Task: estimate the PBEsol result for Cl substituting for O in ScCuOS (space group R-3m) (1 in 8).
Answer: substitution energy 4.41 eV

Q: What does LDA give for Cu(Ge) in ZnGeO3 ilmenite (on 1 of 8 sublattice sites) (remark: doubtful: it includes the strain energy of another functional's geometry)?
A: The substitution energy is 5.05 eV.

Q: What does HSE06 give for Al(Hg) in ordered Hg0.8Zn0.2Se0.2Te0.8 (space group I-4, no. 82) (on 1 of 12 sublattice sites) (remark: doubtful: it includes the strain energy of another functional's geometry)?
A: The substitution energy is -0.09 eV.

Q: What does SevenNet-l3i5 (machine-learned potential) give for Hg substituting for Al in Ni4Cu3Al (space group Pmm2) (1 in 4)?
A: The substitution energy is 2.11 eV.